Simulation summary

ordered In0.5Ga1.5O3 (R3, rhombohedral), ε_biax = +2.4% in the (0001) plane | DFT-PBEsol | directionally averaged hole effective mass (harmonic mean) 1.964 m0 | energy relative to the unstrained structure 14.59 meV per atom | average in-plane stress (tensile positive) 9.371 GPa
monoclinic NaOH (P21/m, monoclinic), ε_biax = +2.25% in the (010) plane | PW91 (remark: doubtful) | directionally averaged hole effective mass (harmonic mean) 1.383 m0
SnOS (P213, cubic) | PET-OMAD-S (machine-learned potential) | Voigt–Reuss–Hill shear modulus 26.91 GPa | polycrystalline Young's modulus (Hill) 74.42 GPa | elastic modulus C11 146.1 GPa | elastic modulus C12 85.48 GPa | elastic modulus C44 24.85 GPa | Poisson's ratio (Voigt–Reuss–Hill average) 0.383
ordered In0.75Ga0.25S (Pm, monoclinic) | PBE+D3(BJ) (remark: doubtful) | direction-averaged optical dielectric constant 7.026 | long-wavelength index of refraction (isotropic average) 2.651